{"compound": "Ba2F7Y", "space_group": "Pnma", "method": "r²SCAN with spin–orbit coupling", "r2SCAN-calculated gap including spin-orbit effects [eV]": 6.98}
{"compound": "Na7O6P", "space_group": "Ibam", "method": "r²SCAN with spin–orbit coupling", "r2SCAN-calculated gap including spin-orbit effects [eV]": 2.04}
{"compound": "BaCuSe4Ta", "space_group": "P21/m", "method": "r²SCAN with spin–orbit coupling", "r2SCAN-calculated gap including spin-orbit effects [eV]": 1.24}
{"compound": "AgLaMo2O8", "space_group": "I-4", "method": "r²SCAN with spin–orbit coupling", "r2SCAN-calculated gap including spin-orbit effects [eV]": 2.68}